{"formula": "Cu substituting for Ru in amorphous Ru₇₀Ta₃₀", "case": "mean of the per-site values", "xc": "r²SCAN", "remark": "not checked against measurements; a learned potential made the glass; sites were chosen for an easy hop of the host's atom", "binding energy to a neighbouring Ru vacancy (positive if they attract) [eV]": 0.07, "barrier to hop into a neighbouring Ru vacancy [eV]": 0.31}
{"formula": "amorphous HfO2 with 6.7 OH per nm²", "case": "reaction OH* + EtOH → OEt* + H2O (EtOH = ethanol), 1.19 nm² cell", "xc": "rev-vdW-DF2//r2SCAN+rVV10", "remark": "r2SCAN+rVV10 missed its lab check on barriers; one patch of a glass that a learned potential made", "activation barrier (from the adsorbed state) [eV]": 0.54, "transition-state energy (relative to the separated reactants) [eV]": -0.51}
{"formula": "gaseous PtH2", "case": "name: platinum dihydride", "xc": "binary-encounter-Bethe (BEB) theory on Hartree-Fock orbitals with an ωB97M-V threshold", "remark": "not checked against measurements; Hartree-Fock's electronic state may differ from DFT's", "peak total electron-impact ionization cross section [Å²]": 7.43, "electron energy at the peak of the ionization cross section [eV]": 72}
{"formula": "P–Lu pair (neutral atoms, isolated)", "case": "lowest-energy electronic solution found", "xc": "scalar-relativistic r2SCAN", "energy of the next electron configuration found above the lowest (0.4 Å apart) [eV]": 0.22, "energy of the next electron configuration found above the lowest (0.45 Å apart) [eV]": 0.76, "energy of the next electron configuration found above the lowest (0.5 Å apart) [eV]": 0.72, "energy of the next electron configuration found above the lowest (0.6 Å apart) [eV]": 1, "energy of the next electron configuration found above the lowest (0.7 Å apart) [eV]": 0.06, "energy of the next electron configuration found above the lowest (0.8 Å apart) [eV]": 0.64}